Calculated properties

We ran DFT-r2SCAN on ThHg6 [P4/mmm] and found that its magnetic moment is 0.00 μB per atom.

When GeClF [P21] is calculated with r²SCAN+rVV10, the magnetic moment is 0.00 μB per atom.